Simulation summary

According to RPBE, a (10$\bar{1}$0)-oriented V$_4$AlC$_3$ MAX phase surface (remark: on (10−10), next to Al and V) has a dissociation barrier of adsorbed N$_2$ (RPBE) of 0.88 eV, a dissociative adsorption barrier of gas-phase N$_2$ (RPBE) of 0.53 eV, a RPBE dissociative adsorption energy of N$_2$ (adjacent fragments) of -1.37 eV and a transition-state energy E$_{TS}$ for dissociative adsorption of N$_2$ with the RPBE functional of 0.527 eV.